PET-OMat-S (machine-learned potential) gives La3Sn7 (Cmmm, No. 65) a ΔE_f of -0.66 eV per atom.

r2SCAN gives a (100) film of Al3P2As (about 8 Å thick ({110} on the underlying cubic axes), with Sb for the outermost As) a calculated E_gap of 1.48 eV.

rev-vdW-DF2 gives a neutral Se vacancy in TaNbS3Se (P3m1) (24-atom cell) (remark: doubtful) an electronic DOS in a window of about ±0.4 eV centered on the Fermi energy of 0.533 states/eV per atom.

PBE gives Bi substituting for Hf in HfPtS2Se2 (Imm2) (1 in 4) a cell length a of 7.599 Å, a b of 7.476 Å, a c-axis lattice parameter of 10.16 Å, an avg. dopant–NN distance (6 neighbors) of 2.812 Å and a change in cell volume per atom of 3.874 %.

r2SCAN predicts that Sc4Zr2TiO12 (R-3) (remark: doubtful: it includes the strain energy of another functional's geometry) has a ΔE_f of -3.67 eV per atom.

r2SCAN gives Sn3Si5 (P-43m, No. 215) a cell length a of 5.864 Å.

PBE predicts that a (010) slab of Cd3Zn2S2Se3 (Cm, No. 8) (slab thickness = 4.2 Å) has an EA of 3.73 eV.

vdW-DF-cx predicts that Hf2SnSiO8 (Pmm2, No. 25) (remark: doubtful: the cell and its end members may not have kept one structure) has a ΔH_mix relative to HfSiO4 (Pmma) and HfSnO4 (Pmma) of 2.843 meV per atom.

PET-OMat-S (machine-learned potential) predicts that a (11-20) slab of TaSi2C2Sn (P3m1, No. 156) (slab thickness = 6.2 Å) has a surface energy per unit area of 1.54 J m-2.

LDA gives the In_Ga defect in GaAlPAs (Pmm2, No. 25) (1 of 8 replaced) (remark: doubtful: it includes the strain energy of another functional's geometry) a substitution energy E_sub of 0.33 eV.

Experimentally, Cu0.6Au0.4 (alloy) has a mean surface energy of 0.93 J/m² (1123 K). EAM (force field) gives a (001) slab of Au2Cu3 (C2/m, No. 12) (slab thickness = 5.6 Å) a surface energy per unit area of 1.49 J m-2.

PBEsol gives Ti3VO8 (P1, No. 1) a cell length a of 3.714 Å, a b of 6.324 Å and a c-axis lattice parameter of 6.503 Å.

r2SCAN gives a (11-20) slab of RbYS2 (R-3m, No. 166) (slab thickness = 4.1 Å) a surface energy per unit area of 0.51 J m-2.

HSE06 gives TiSiO4 (C2) (under +0.5% of biaxial strain in the (110) plane ({100} on the underlying cubic axes)) a calculated largest energy gap near the Fermi level of 5.639 eV and a calculated HOMO-LUMO energy gap ΔE_HL of 5.639 eV.

PBEsol predicts that the (010) surface of PdNiSi2 (P21/m) (6.8 Å film) has a surface energy per unit area of 1.84 J m-2.

In the lab, bulk GeBiSbTe4 (trigonal, R-3m) shows a band gap of 0.2 eV. rev-vdW-DF2 gives a 2D sheet of GeBiSbTe4 (R3m, No. 160) (thickness 1 layer) a calculated E_gap of 0.35 eV.

HSE06+D3(BJ) predicts that the (010) surface of Mg4Se3Te (Cm) (10.8 Å film) has a calculated min. direct gap of 3.494 eV.

rigid-ion Morse (force field) predicts that SrCa3O4 (C2/m, No. 12) (remark: without LO-TO splitting) has a highest optical phonon frequency at Γ of 534 cm^-1.

r2SCAN gives a (110) slab of Ag2Cu2Al (I4mm, No. 107) (slab thickness = 8.4 Å) a WF of 4.58 eV.

PET-OMat-S (machine-learned potential) gives a neutral Sn-on-Ge antisite (site 2 of 3) in Sn2Si4C3Ge3 (P3m1) (36-atom cell, from the pure elements) an E_f of 1.09 eV.

mBJ gives Ge substituting for P in SrZnPF (P4/nmm) (1 in 8) (remark: doubtful) a total spin magnetic moment of the cell of 0.333 μ_B and a largest on-site spin moment of 0.090 μ_B.

r2SCAN predicts that the (110) surface of B2 CoTi (Pm-3m) (12.7 Å film) (remark: doubtful) has a net magnetization of 0.26 Bohr magnetons per atom.

LDA predicts that a (100) slab of RuCoSi2 (P21, No. 4) (slab thickness = 4.6 Å) (remark: doubtful) has a WF of 4.75 eV.

LDA predicts that the Vac_Rb⁰ defect in RbLi2CaSe4 (Cm, No. 8) (32-site supercell, all Δμ = 0 relative to the elemental phases) has an E_f of 3.28 eV.